When BaSrCu<sub>2</sub>S<sub>3</sub> (P2<sub>1</sub>2<sub>1</sub>2<sub>1</sub>) is calculated with HSE06, the average volume per atom is 22.8 Å³/atom.
When Li2Ti3Bi2Te2 (P-3m1) is calculated with r2SCAN, the highest magnetic moment on any atom is 1.32 Bohr magnetons, the spontaneous magnetization is 0.00 T and the modulus of the electron spin polarization P(E<sub>F</sub>) is 0.00 %.